Computed values

Gd2Ru3Al (space group R-3m, No. 166) by r²SCAN => shear modulus 42 GPa, Young's modulus 114 GPa
Sc4As3Se(010) surface (space group Cmmm, No. 65) by r2SCAN+rVV10 => surface energy 0.87 J/m²